Crystal  Symmetry  System  Theory  Result
Sr2IrO5 (100)  #62  outermost layer SrO2 (out of SrIrO2), subsurface O, Ir (out of SrIrO2) and O  r2SCAN  filled surface states above valence top 0.60 eV; tensile surface stress averaged over directions 0.4 N/m
double perovskite La2MgGeO6 (11-20)  -  outermost layer O, subsurface O and O  r2SCAN  filled surface states above valence top 0.30 eV; empty surface states below conduction bottom 0.77 eV; tensile surface stress averaged over directions 1.3 N/m
Sc2GeO5 (100)  #15  outermost layer O, subsurface ScO, GeO, ScO, O, O, ScO, GeO, ScO, O, O and ScO  r2SCAN  filled surface states above valence top 0.12 eV; empty surface states below conduction bottom 0.32 eV; tensile surface stress averaged over directions 0.8 N/m
AlPO4-31 (10-10)  #148  outermost layer O (out of 4 O), subsurface AlPO, O, 3 O (out of 4 O) and AlPO3  r2SCAN  filled surface states above valence top 3.10 eV; empty surface states below conduction bottom 0.67 eV; tensile surface stress averaged over directions 0.2 N/m
GaAlTeO6 (110)  #102  outermost layer 3 O, subsurface Ga2Al2Te2O6  r2SCAN  filled surface states above valence top 1.14 eV; empty surface states below conduction bottom 1.00 eV; tensile surface stress averaged over directions 0.9 N/m
diopside (CaMgSi2O6)  C2/c  (110) surface, ending in O over Mg  r2SCAN  filled surface states above valence top 0.43 eV; empty surface states below conduction bottom 0.38 eV; tensile surface stress averaged over directions 1.2 N/m
Ni3Mo2O8(SeO3)  #2  (100) surface, outermost layer O, subsurface Ni, O, O and MoO  r2SCAN+U  filled surface states above valence top 0.15 eV; tensile surface stress averaged over directions 0.1 N/m
Mg2(BO3)F (110)  #62  outermost layer half a plane of O, subsurface B  r2SCAN  filled surface states above valence top 0.34 eV; empty surface states below conduction bottom 0.68 eV; tensile surface stress averaged over directions 1.2 N/m
ordered MgSiAs0.5P1.5 (001)  #5  outermost layer half a plane of As, subsurface Mg  r2SCAN  filled surface states above valence top 0.45 eV; tensile surface stress averaged over directions 2.6 N/m
ZnCoF6 (10-11)  #148  outermost layer half a plane of Zn, subsurface F  r2SCAN+U  filled surface states above valence top 0.74 eV; tensile surface stress averaged over directions -1.2 N/m
scheelite-type SrZnF4 (112)  -  outermost layer F, subsurface 2 F  r2SCAN  filled surface states above valence top 0.88 eV; tensile surface stress averaged over directions 0.7 N/m
MgFe2O4 (001)  #74  outermost layer half a plane of Fe2O4, subsurface Fe  r2SCAN+U  filled surface states above valence top 0.67 eV; tensile surface stress averaged over directions 0.1 N/m
Cs2SnI6 (331)  #225  outermost layer CsI3, subsurface Sn  r2SCAN+rVV10  filled surface states above valence top 0.26 eV; tensile surface stress averaged over directions 0.2 N/m
C3H6MnN4O4 (100)  #29  outermost layer half a plane of H, subsurface O  r2SCAN+rVV10  filled surface states above valence top 0.11 eV; empty surface states below conduction bottom 0.51 eV; tensile surface stress averaged over directions 0.1 N/m
LaGaTeO6 (10-10)  #163  outermost layer Ga (out of GaTe), subsurface half a plane of O, half a plane of O, Te (out of GaTe) and La2O4  r2SCAN  filled surface states above valence top 0.41 eV; empty surface states below conduction bottom 0.21 eV; tensile surface stress averaged over directions 0.0 N/m
NaCrSi2O6  C2/c  (11-1) surface, ending in NaO over SiO  r2SCAN+U  filled surface states above valence top 0.96 eV; empty surface states below conduction bottom 1.15 eV; tensile surface stress averaged over directions 0.0 N/m